PbSeO3 (lead selenite), 2D sheet
functional: PBE
electron band mass: 0.94 m_0

Ga5Sb4As in Cm
functional: PET-MAD-S 1.6 (machine-learned potential)
mean atomic volume: 27.7 Å³/atom

Mg2Cd2HgTe2Se3 in P1
functional: vdW-DF-cx
remark: doubtful: it includes the strain energy of another functional's geometry
enthalpy of mixing ΔH_mix from the C2 end members Mg2Cd2HgTe5 and Mg2Cd2HgSe5: 16.99 meV per atom

Sc2BC2 in Fmmm
functional: PBEsol
mean atomic volume: 11.6 Å³/atom

Ba2Sr2MoRuO8 in Amm2
functional: LDA
remark: doubtful: the gap is so narrow that the bands may be crossed or inverted
calculated E_gap: 0.07 eV

Al3N2P in P3m1, neutral Li interstitial defect (Li_i), relative to the pure elements, supercell of 24 atoms
functional: PBE
energy of formation: 0.51 eV

α-quartz beryllium fluoride, O-for-F substitution (OF), doped with 16.7% oxygen
functional: LDA
total magnetic moment per cell: 1 Bohr magnetons
largest local spin magnetic moment μ_spin: 0.514 Bohr magnetons

La2CuAl7 in P4mm, Ba-for-La substitution (BaLa) (next to 16 Al), doped with 10% barium
functional: WC
average DOS within approximately ±0.4 eV of the Fermi level: 0.348 states/eV per atom

Fe (iron) in I4/mmm, neutral vacancy (VFe), calculated in a cell of 32 atoms
functional: PBE
average outward breathing displacement of the defect's nearest neighbours: -0.018 angstrom
maximum host-atom displacement: 0.037 angstrom

Pb4SnS5 in R-3m, (11-20) surface, 4.2 Å film
functional: PBE
E_surf: 0.15 J m-2

Si2SnGe in P-4m2, neutral Li interstitial defect (Li_i), calculated in a cell of 32 atoms
functional: PBE
maximum host-atom displacement: 0.046 angstrom

MnSb (manganese antimonide) in P63/mmc, (11-20) facet, film thickness 6.0 Å
functional: PBEsol
net spin moment: 1.67 μB/atom

Nb3Co8 in C2/m
functional: PBE
lattice parameter along the a axis: 8.290 angstrom
b lattice parameter: 3.637 angstrom
lattice constant c: 9.418 angstrom
calculated density: 9.089 g cm⁻³
average nearest-neighbor distance ⟨d_NN⟩: 2.536 angstrom
lattice angle β of the conventional cell: 105.1 deg

NbMo3S8 in Pmm2, neutral vacant S site (VS) (site 2 of 4), calculated in a cell of 24 atoms
functional: r2SCAN+D3(BJ)
average outward breathing displacement of the defect's nearest neighbours: -0.019 angstrom
maximum host-atom displacement: 0.054 angstrom

Hf2Ga in I4/mcm
functional: PBEsol
average DOS within approximately ±0.2 eV of the Fermi level: 0.957 states/eV per atom

CoNi3Si8 in Pm-3m, As substituting for Si, 12.5% As
functional: r²SCAN
average DOS within approximately ±0.4 eV of the Fermi level: 0.250 states/eV per atom

Ba2ZnBi2 in Ibam
functional: PBE
E_form: -0.75 eV atom⁻¹

YAlO3 in R-3c, (11-20) surface, 10.6 Å film
functional: r²SCAN
VBM depth below vacuum: 6.80 eV

LiCuPb in P63/mmc, (11-20) surface, 7.0 Å film
functional: PBE
average DOS within approximately ±0.2 eV of the Fermi level: 0.413 states/eV per atom

In2C3N6 in R-3c
functional: PBEsol
frequency of the highest optical mode at Γ in the computed cell: 2222 cm-1

Ga3PAsSb (010) in Cm, film thickness 6.2 Å
functional: PBE0@PBE
conduction band minimum below the vacuum level: 4.12 eV

HfSeTe in P3m1, neutral vacant Hf site (VHf), calculated in a cell of 27 atoms
functional: PBE+D3(BJ)
average DOS within approximately ±0.4 eV of the Fermi level: 0.323 states/eV per atom

calcite-type zinc carbonate, neutral vacant Zn site (VZn), calculated in a cell of 40 atoms
functional: PBEsol
remark: doubtful: the moment doesn't fit the electron count, so bands are partly filled on this k-mesh
total magnetic moment per cell: 1.808 Bohr magnetons
largest local spin magnetic moment μ_spin: 0.065 Bohr magnetons

InGaSbAs in R3m, (11-20) surface, 4.3 Å film
functional: PBEsol
conduction band minimum below the vacuum level: 3.77 eV